Simulation summary

formula	symmetry	case	theory	remark	result
zincblende InP	F4̄3m	In_P defect, total magnetic moment 3 μB for q = +1 and 2 μB for q = 0	HSE06	such values missed their lab check	E_rel (q = +1, from the q = 0 geometry) 0.25 eV; Huang–Rhys factor on the q = +1 potential energy surface, starting from the q = 0 structure 18; ħΩ (charge +1, +1/0 configuration coordinate) 13 meV; E_rel (q = 0, from the q = +1 geometry) 0.28 eV; Huang–Rhys factor on the q = 0 potential energy surface, starting from the q = +1 structure 17; ħΩ (charge 0, +1/0 configuration coordinate) 15 meV
sinoite (Si₂N₂O)	-	Mn_Si defect, total magnetic moment 3 μB for q = 0 and 4 μB for q = -1	DD-r²SCAN	such values missed their lab check	E_rel (q = 0, from the q = -1 geometry) 0.94 eV; Huang–Rhys factor on the q = 0 potential energy surface, starting from the q = -1 structure 15; ħΩ (charge 0, 0/-1 configuration coordinate) 54 meV; E_rel (q = -1, from the q = 0 geometry) 1.06 eV; Huang–Rhys factor on the q = -1 potential energy surface, starting from the q = 0 structure 17; ħΩ (charge -1, 0/-1 configuration coordinate) 54 meV
InGaZnO4	P2/m	F on O's site next to W on In's site, with its cations ordered, on the In site with 6 O neighbours at a mean 2.19 Å and the O site with 1 Ga + 3 In neighbours at a mean 2.15 Å, net spin 1 μB at charge +3 and 2 μB at charge +2	HSE06	the pair isn't bound at some charges; such values missed their lab check	E_rel (q = +3, from the q = +2 geometry) 1.06 eV; Huang–Rhys factor on the q = +3 potential energy surface, starting from the q = +2 structure 39; ħΩ (charge +3, +3/+2 configuration coordinate) 22 meV; ħΩ (charge +2, +3/+2 configuration coordinate) 23 meV; emission FWHM at 0 K for hole capture in charge state +2 0.41 eV
diamond-cubic Ge	Fd-3m	P on Ge's site next to a vacancy of Ge, net spin 1 μB at charge -2 and 0 μB at charge -3	DD-r²SCAN	less sure for a partly filled level; such values missed their lab check	E_rel (q = -2, from the q = -3 geometry) 0.05 eV; Huang–Rhys factor on the q = -2 potential energy surface, starting from the q = -3 structure 3.6; ħΩ (charge -2, -2/-3 configuration coordinate) 13 meV; E_rel (q = -3, from the q = -2 geometry) 0.05 eV; Huang–Rhys factor on the q = -3 potential energy surface, starting from the q = -2 structure 3.9; ħΩ (charge -3, -2/-3 configuration coordinate) 14 meV
quartz-type GeO₂	-	Hf_Ge defect, total magnetic moment 1 μB for q = +1 and 0 μB for q = 0	HSE06	from an extrapolated curve; such values missed their lab check	E_rel (q = +1, from the q = 0 geometry) 0.97 eV; Huang–Rhys factor on the q = +1 potential energy surface, starting from the q = 0 structure 30
monoclinic HfO₂	P2₁/c	Feᵢ defect, total magnetic moment 2 μB for q = 0 and 1 μB for q = -1	r2SCAN	from an extrapolated curve; such values missed their lab check	E_rel (q = -1, from the q = 0 geometry) 1.16 eV; Huang–Rhys factor on the q = -1 potential energy surface, starting from the q = 0 structure 40
θ-Al₂O₃	C2/m	V_O defect, O site in a shell of 3 Al, mean radius 1.79 Å, charge states 0 and -1 with net moments of 0 μB and 1 μB respectively	r2SCAN	one charge would lose its carrier to a band; such values missed their lab check	E_rel (q = 0, from the q = -1 geometry) 1.21 eV; Huang–Rhys factor on the q = 0 potential energy surface, starting from the q = -1 structure 18; ħΩ (charge 0, 0/-1 configuration coordinate) 58 meV; ħΩ (charge -1, 0/-1 configuration coordinate) 57 meV; emission FWHM at 0 K for hole capture in charge state -1 0.70 eV
hexagonal La₂O₃	-	vanadium-for-La substitution, total magnetic moment 1 μB for q = +1 and 2 μB for q = 0	r2SCAN	such values missed their lab check	E_rel (q = +1, from the q = 0 geometry) 1.24 eV; Huang–Rhys factor on the q = +1 potential energy surface, starting from the q = 0 structure 28; ħΩ (charge +1, +1/0 configuration coordinate) 39 meV; E_rel (q = 0, from the q = +1 geometry) 1.18 eV; Huang–Rhys factor on the q = 0 potential energy surface, starting from the q = +1 structure 29; ħΩ (charge 0, +1/0 configuration coordinate) 36 meV
m-ZrO₂	-	Mn_Zr defect, total magnetic moment 3 μB for q = 0 and 4 μB for q = -1	r2SCAN	such values missed their lab check	E_rel (q = 0, from the q = -1 geometry) 1.13 eV; Huang–Rhys factor on the q = 0 potential energy surface, starting from the q = -1 structure 24; ħΩ (charge 0, 0/-1 configuration coordinate) 42 meV; E_rel (q = -1, from the q = 0 geometry) 1.22 eV; Huang–Rhys factor on the q = -1 potential energy surface, starting from the q = 0 structure 27; ħΩ (charge -1, 0/-1 configuration coordinate) 40 meV
ordered Hf₀.₅Zr₀.₅O₂	Pc	La_Hf defect, total magnetic moment 1 μB for q = 0 and 0 μB for q = -1	HISS	the same atoms are lower as another defect; such values missed their lab check	E_rel (q = 0, from the q = -1 geometry) 1.28 eV; Huang–Rhys factor on the q = 0 potential energy surface, starting from the q = -1 structure 39; ħΩ (charge 0, 0/-1 configuration coordinate) 28 meV; E_rel (q = -1, from the q = 0 geometry) 1.48 eV; Huang–Rhys factor on the q = -1 potential energy surface, starting from the q = 0 structure 44; ħΩ (charge -1, 0/-1 configuration coordinate) 30 meV
wurtzite GaN	P6₃mc	Li_Ga–Fᵢ, total magnetic moment 0 μB for q = -1 and 1 μB for q = -2	HSE06	a lower electronic state was found; from an extrapolated curve; such values missed their lab check	E_rel (q = -2, from the q = -1 geometry) 4.16 eV
diamond cubic Si	Fd-3m	Al on Si's site next to Sn on Si's site, net spin 1 μB at charge 0 and 0 μB at charge -1	HSE06	the pair isn't bound at some charges; from an extrapolated curve; such values missed their lab check	E_rel (q = 0, from the q = -1 geometry) 0.11 eV; Huang–Rhys factor on the q = 0 potential energy surface, starting from the q = -1 structure 4.8
rutile (TiO₂)	-	Hᵢ defect, total magnetic moment 0 μB for q = +1 and 1 μB for q = 0	HISS	depends on the cell's size; such values missed their lab check	E_rel (q = +1, from the q = 0 geometry) 1.18 eV; Huang–Rhys factor on the q = +1 potential energy surface, starting from the q = 0 structure 21; ħΩ (charge +1, +1/0 configuration coordinate) 51 meV; ħΩ (charge 0, +1/0 configuration coordinate) 49 meV
beta-Si₃N₄	-	Al_Si–Si_N, N site in a shell of 3 Si, mean radius 1.74 Å, charge states -1 and -2 with net moments of 1 μB and 0 μB respectively	DD-r²SCAN	one charge is never the lowest (negative U); the pair isn't bound at some charges; such values missed their lab check	E_rel (q = -1, from the q = -2 geometry) 1.03 eV; Huang–Rhys factor on the q = -1 potential energy surface, starting from the q = -2 structure 24; ħΩ (charge -1, -1/-2 configuration coordinate) 37 meV; E_rel (q = -2, from the q = -1 geometry) 1.02 eV; Huang–Rhys factor on the q = -2 potential energy surface, starting from the q = -1 structure 23; ħΩ (charge -2, -1/-2 configuration coordinate) 39 meV
zinc-blende GaAs	F-43m	Be on Ga's site next to a vacancy of Ga, net spin 0 μB at charge 0 and 1 μB at charge -1, in a metastable form at charge -1	HISS	the same atoms are lower as another defect; the spin is unsure; may be a broken-symmetry spin state; such values missed their lab check	E_rel (q = 0, from the q = -1 geometry) 0.26 eV; Huang–Rhys factor on the q = 0 potential energy surface, starting from the q = -1 structure 20; ħΩ (charge 0, 0/-1 configuration coordinate) 12 meV; E_rel (q = -1, from the q = 0 geometry) 0.32 eV; Huang–Rhys factor on the q = -1 potential energy surface, starting from the q = 0 structure 23; ħΩ (charge -1, 0/-1 configuration coordinate) 13 meV
cassiterite (SnO₂)	-	Pt_Sn defect, total magnetic moment 1 μB for q = +1 and 0 μB for q = 0	r2SCAN	such values missed their lab check	E_rel (q = +1, from the q = 0 geometry) 0.56 eV; Huang–Rhys factor on the q = +1 potential energy surface, starting from the q = 0 structure 10; ħΩ (charge +1, +1/0 configuration coordinate) 44 meV; E_rel (q = 0, from the q = +1 geometry) 0.62 eV; Huang–Rhys factor on the q = 0 potential energy surface, starting from the q = +1 structure 11; ħΩ (charge 0, +1/0 configuration coordinate) 48 meV
zircon (ZrSiO₄)	-	N_O defect, total magnetic moment 0 μB for q = +1 and 1 μB for q = 0	r2SCAN	one charge is never the lowest (negative U); the same atoms are lower as another defect; the spin is unsure; a lower electronic state was found; such values missed their lab check	E_rel (q = +1, from the q = 0 geometry) 1.30 eV; E_rel (q = 0, from the q = +1 geometry) 4.36 eV
4H-SiC	P6₃mc	Cl_C–Cᵢ, at the h site of C, total magnetic moment 1 μ_B for q = 0 and 0 μ_B for q = -1	HSE06	it has rearranged away from the named sites; such values missed their lab check	E_rel (q = 0, from the q = -1 geometry) 0.45 eV; Huang–Rhys factor on the q = 0 potential energy surface, starting from the q = -1 structure 6.2; ħΩ (charge 0, 0/-1 configuration coordinate) 66 meV; E_rel (q = -1, from the q = 0 geometry) 0.35 eV; Huang–Rhys factor on the q = -1 potential energy surface, starting from the q = 0 structure 5.0; ħΩ (charge -1, 0/-1 configuration coordinate) 63 meV
zincite (ZnO)	-	N_O–V_Zn, net magnetization 2 μB (q = +1), 1 μB (q = 0), metastable geometry for q = +1	r2SCAN	one charge is never the lowest (negative U); such values missed their lab check	E_rel (q = +1, from the q = 0 geometry) 0.97 eV; Huang–Rhys factor on the q = +1 potential energy surface, starting from the q = 0 structure 32; ħΩ (charge +1, +1/0 configuration coordinate) 26 meV; ħΩ (charge 0, +1/0 configuration coordinate) 31 meV
CuAu-I ordered In₀.₅Ga₀.₅As	P4̄m2	Re_Ga defect, total magnetic moment 1 μB for q = +1 and 0 μB for q = 0	DD-r²SCAN	such values missed their lab check	E_rel (q = +1, from the q = 0 geometry) 0.07 eV; Huang–Rhys factor on the q = +1 potential energy surface, starting from the q = 0 structure 3.4; ħΩ (charge +1, +1/0 configuration coordinate) 18 meV; E_rel (q = 0, from the q = +1 geometry) 0.07 eV; Huang–Rhys factor on the q = 0 potential energy surface, starting from the q = +1 structure 3.4; ħΩ (charge 0, +1/0 configuration coordinate) 19 meV
B1 MgO	-	C_O defect, net magnetization 1 μB (q = +3), 2 μB (q = +2), metastable geometry for q = +2	r2SCAN	it has rearranged away from the named sites; one charge is never the lowest (negative U); a lower electronic state was found; such values missed their lab check	E_rel (q = +3, from the q = +2 geometry) 1.47 eV; Huang–Rhys factor on the q = +3 potential energy surface, starting from the q = +2 structure 34; ħΩ (charge +3, +3/+2 configuration coordinate) 36 meV; E_rel (q = +2, from the q = +3 geometry) 1.51 eV; Huang–Rhys factor on the q = +2 potential energy surface, starting from the q = +3 structure 32; ħΩ (charge +2, +3/+2 configuration coordinate) 40 meV
sphalerite ZnTe	-	Sb_Zn defect, total magnetic moment 1 μB for q = 0 and 0 μB for q = -1	HISS	such values missed their lab check	E_rel (q = 0, from the q = -1 geometry) 0.82 eV; E_rel (q = -1, from the q = 0 geometry) 0.46 eV
cubic diamond (C)	-	Al_C–V_C, total magnetic moment 1 μB for q = 0 and 2 μB for q = -1	r2SCAN	from an extrapolated curve; such values missed their lab check	E_rel (q = 0, from the q = -1 geometry) 0.04 eV; Huang–Rhys factor on the q = 0 potential energy surface, starting from the q = -1 structure 0.32
2H-WS₂	-	Hᵢ defect, net magnetization 0 μB (q = +1), 1 μB (q = 0), metastable geometry for q = +1	DD-r²SCAN	from an extrapolated curve; such values missed their lab check	E_rel (q = 0, from the q = +1 geometry) 0.67 eV
wurtzite AlN	P6₃mc	Mg_Al–Hᵢ, net magnetization 0 μB (q = 0), 1 μB (q = -1), metastable geometry for q = -1	DD-r²SCAN	one charge is never the lowest (negative U); such values missed their lab check	E_rel (q = 0, from the q = -1 geometry) 3.94 eV
zincblende GaP	F4̄3m	P_Ga defect, total magnetic moment 0 μB for q = 0 and 1 μB for q = -1	HSE06	such values missed their lab check	E_rel (q = 0, from the q = -1 geometry) 0.31 eV; Huang–Rhys factor on the q = 0 potential energy surface, starting from the q = -1 structure 12; ħΩ (charge 0, 0/-1 configuration coordinate) 25 meV; E_rel (q = -1, from the q = 0 geometry) 0.27 eV; Huang–Rhys factor on the q = -1 potential energy surface, starting from the q = 0 structure 11; ħΩ (charge -1, 0/-1 configuration coordinate) 23 meV
β-Ga2O3	C2/m	Fe on Ga's site next to interstitial H, on the Ga site with 6 O neighbours at a mean 2.00 Å, net spin 4 μB at charge +2 and 5 μB at charge +1	HISS	the pair isn't bound at some charges; such values missed their lab check	E_rel (q = +2, from the q = +1 geometry) 1.03 eV; Huang–Rhys factor on the q = +2 potential energy surface, starting from the q = +1 structure 20; ħΩ (charge +2, +2/+1 configuration coordinate) 44 meV; E_rel (q = +1, from the q = +2 geometry) 1.35 eV; Huang–Rhys factor on the q = +1 potential energy surface, starting from the q = +2 structure 27; ħΩ (charge +1, +2/+1 configuration coordinate) 45 meV
alpha-quartz SiO2	P3221	Hf on Si's site next to interstitial F, net spin 1 μB at charge 0 and 0 μB at charge -1, in a metastable form at charge 0	HISS	such values missed their lab check	E_rel (q = 0, from the q = -1 geometry) 1.78 eV; Huang–Rhys factor on the q = 0 potential energy surface, starting from the q = -1 structure 46; ħΩ (charge 0, 0/-1 configuration coordinate) 34 meV; E_rel (q = -1, from the q = 0 geometry) 2.24 eV; Huang–Rhys factor on the q = -1 potential energy surface, starting from the q = 0 structure 66; ħΩ (charge -1, 0/-1 configuration coordinate) 30 meV